Q: What does one-shot HSE06 on r2SCAN+rVV10 orbitals and geometries give for a vacuum-separated Hf₀.₅Zr₀.₅O₂ (201) slab containing 8 cation planes and constructed from the antipolar orthorhombic structure (space group Pbca) (6 H₂O adsorbed on each side of the slab per 75 Å² cell, Hf and Zr on alternating planes, indexed to a 10.0 × 5.2 × 5.1 Å bulk cell) (remark: not checked against measurements; some molecules are loosely bound and turn easily; sensitive to the arrangement of H; the k-mesh can miss a band edge)?
A: The bulk-based electron affinity of the surface with the higher vacuum level is 2.05 eV and the electron affinity from the bulk CBM at the surface with the lower vacuum level is 1.82 eV.

Q: What does r2SCAN+rVV10 give for a (001) slab in vacuum with 4 cation layers cleaved from bulk α-PbO₂-type SnO₂ (space group Pbcn) (indices defined for lattice constants 4.7, 5.7, 5.2 Å, nothing adsorbed) (remark: not checked against measurements; it may have no barrier to the lower form; only metastable; the k-mesh can miss a band edge)?
A: The Eea relative to the bulk conduction-band edge (mean of both sides) is 6.37 eV.

Q: What does one-shot HSE06 on r2SCAN+rVV10 orbitals and geometries give for a free-standing (01-11) film of 6 cation layers cut from hexagonal (P-3m1) La2O3 (indexed on a 3.9 × 3.9 × 6.1 Å cell, 2×1 cell, with 3 NH3 taken up on each face per 55 Å² cell) (remark: not checked against measurements; some molecules are loosely bound and turn easily; sensitive to the arrangement of H; the k-mesh can miss a band edge)?
A: The Eea relative to the bulk conduction-band edge (mean of both sides) is -0.33 eV.

Q: What does one-shot HSE06 on r2SCAN+rVV10 orbitals and geometries give for a freestanding (111)-oriented cubic fluorite CeO₂ (Fm-3m) film 6 cation layers thick (2 La_Ce and 1 V_O in a bare 1×2 cell of 102 Å², dopants in the first subsurface cation layer) (remark: not checked against measurements; one-shot gaps come out too wide in this compound; the k-mesh can miss a band edge)?
A: The electron affinity of the surface near the dopants is 2.45 eV, the χ (surface far from the dopants) is 2.89 eV and the theoretical bandgap (counting any surface states) is 4.3 eV.

Task: estimate the one-shot HSE06 on r2SCAN+rVV10 orbitals and geometries result for a free-standing (111) film of 6 cation layers cut from cubic (fluorite, Fm-3m) CeO2 (1×2 cell, bare, doped with 1 Hf for Ce per 102 Å² cell, dopants in the second cation layer) (remark: not checked against measurements; one-shot gaps come out too wide in this compound; the k-mesh can miss a band edge).
Answer: electron affinity of the surface near the dopants 2.76 eV, χ (surface far from the dopants) 2.76 eV and theoretical bandgap (counting any surface states) 4.4 eV